Computed values

Compound & Symmetry & Case & Method & Result \\
\hline
Ti2NbPd8(001) surface & C2/m & 12.0 Å film & DFT (PBEsol) & density of states within about 0.2 eV of the Fermi level 0.605 states/eV per atom \\
Ca2TeO5 & C2/c & neutral Te antisite on the Ca site, 32-atom cell & HSEsol & calculated widest gap near the Fermi level 2.272 eV; calculated gap between filled and empty levels 2.272 eV \\
Zn8Ge8SiAs15 & C2 & - & r2SCAN meta-GGA & calculated widest gap near the Fermi level 0.567 eV; calculated gap between filled and empty levels 0.000 eV \\
KBiSTe(11-20) surface & R3m & 6.4 Å film & r2SCAN meta-GGA & ionization potential 4.52 eV \\
BiAl2BO6 & C2 & - & DFT (PBEsol) & shear modulus (Hill average) 44.05 GPa; Young's modulus (Hill average) 113.9 GPa; highest zone-centre vibration of the computed cell 947.6 cm⁻¹; Poisson's ratio (Hill average) 0.293; longitudinal speed of sound in a polycrystal 5.417 km/s; transverse speed of sound in a polycrystal 2.931 km/s \\
BaInP(110) surface & P4/nmm & 9.6 Å film & PET-OMAD-S (machine-learned potential) & surface energy 0.27 J/m2 \\
MgIrP(100) surface & Pnma & 9.5 Å film & HSE06 hybrid DFT & work function 4.39 eV \\
AlB2-type yttrium disilicide & - & Sn replacing Y, 1 in 8 & DFT (PBEsol) & substitution energy 3.47 eV \\
Ta2NbAl9 & I4/mmm & Pb replacing Al (site 4 of 4), 1 in 36 & MVS & density of states within about 0.4 eV of the Fermi level 0.144 states/eV per atom \\
Hf2Ta2C3(11-20) surface & R3m & 6.4 Å film & HSE06 hybrid DFT & density of states within about 0.2 eV of the Fermi level 0.395 states/eV per atom \\
Fe3Co3Ni2 & Fmmm & - & PBEsol+DMFT & largest lasting moment of a d shell in the paramagnet 1.986 μB; largest instantaneous moment of a d shell 2.452 μB \\
V6IrRh3 & Amm2 & - & MACE-MPA-0 (machine-learned potential) & formation energy -0.29 eV/atom \\
SrCu3 & C2/m & - & HSEsol & density of states within about 0.4 eV of the Fermi level 0.357 states/eV per atom \\
Sr2PdNi3Sn4 & P-4m2 & neutral interstitial Sn, 30-atom cell & SOGGA11 & density of states within about 0.4 eV of the Fermi level 0.550 states/eV per atom \\
ordered ZrTa0.5Nb0.5Te4 & P-3m1 & Bi replacing Te (site 1 of 4), 1 in 24 & rVV10 & density of states within about 0.4 eV of the Fermi level 0.550 states/eV per atom \\
RuCo2CuAl4 & C2/m & Ir replacing Co, 1 in 8 & r2SCAN meta-GGA & substitution energy -0.94 eV \\